| Formula | Symmetry | Case | Functional | Result |
|---|---|---|---|---|
| Mg2Cd3S5 | Imm2 | -1% biaxial strain in the (100) plane | SevenNet-l3i5+D3(BJ) (machine-learned potential) | energy relative to the unstrained cell 1.115 meV/atom; mean in-plane stress, positive in tension -0.744 GPa |
| LiAgGa2Te4 | I-4 | +3.6% uniaxial strain along [110], other dimensions held | r2SCAN | energy relative to the unstrained cell 6.935 meV/atom; uniaxial stress, positive in tension 1.971 GPa |
| AlB2P3 | P3m1 | +1.5% uniaxial strain along [0001] | PBEsol | energy relative to the unstrained cell 2.424 meV/atom; uniaxial stress, positive in tension 3.462 GPa |
| Ag2ZnPbS4 | I-4 | -1% biaxial strain in the (001) plane | r2SCAN+rVV10 | energy relative to the unstrained cell 0.654 meV/atom; mean in-plane stress, positive in tension -0.453 GPa |
| cubic cadmium selenide | F-43m | -1.5% uniaxial strain along [110] | bond-order (force field) | energy relative to the unstrained cell 1.293 meV/atom; uniaxial stress, positive in tension -0.954 GPa |
| Ga3Al2P2Sb3 | R3m | +1% biaxial strain in the (0001) plane, other dimensions held | PBEsol | energy relative to the unstrained cell 2.396 meV/atom; mean in-plane stress, positive in tension 1.496 GPa |
| MgB2SeS3 | Cm | +2.25% biaxial strain in the (100) plane, other dimensions held | PBEsol | energy relative to the unstrained cell 6.462 meV/atom; mean in-plane stress, positive in tension 2.530 GPa |
| Sr2SiF8 | C2/m | +2% uniaxial strain along [001] | TM | energy relative to the unstrained cell 1.525 meV/atom; uniaxial stress, positive in tension 2.240 GPa |
| wurtzite cadmium oxide | P63mc | +2% uniaxial strain along [1-100] | PBEsol | energy relative to the unstrained cell 0.924 meV/atom; uniaxial stress, positive in tension 0.954 GPa |
| trigonal Se | P3121 | -1% biaxial strain in the (10-10) plane | PET-OMat-S+D3(BJ) (machine-learned potential) | energy relative to the unstrained cell 0.574 meV/atom; mean in-plane stress, positive in tension -0.411 GPa |
| Ag2ZnSiSSe3 | Cm | -0.8% biaxial strain in the (100) plane | LDA | energy relative to the unstrained cell 0.995 meV/atom; mean in-plane stress, positive in tension -0.899 GPa |
| GaAlN2 | R3m | -1% biaxial strain in the (0001) plane | PBEsol | energy relative to the unstrained cell 3.359 meV/atom; mean in-plane stress, positive in tension -4.851 GPa |
| β-vanadium pentoxide | P21/m | +1.2% biaxial strain in the (001) plane | r2SCAN+D3(BJ) | energy relative to the unstrained cell 2.609 meV/atom; mean in-plane stress, positive in tension 3.013 GPa |
| InAlN2 | P3m1 | +0.5% biaxial strain in the (11-20) plane | OFR2 | energy relative to the unstrained cell 1.402 meV/atom; mean in-plane stress, positive in tension 1.630 GPa |
| Pb4SnSe2Te3 | R3m | -4.5% biaxial strain in the (0001) plane, other dimensions held | MACE-MPA-0 (machine-learned potential) | energy relative to the unstrained cell 40.12 meV/atom; mean in-plane stress, positive in tension -4.820 GPa |
| As2Se3 | P-3m1 | +2.4% biaxial strain in the (0001) plane, other dimensions held | r2SCAN+D3(BJ) | energy relative to the unstrained cell 11.25 meV/atom; mean in-plane stress, positive in tension 3.066 GPa |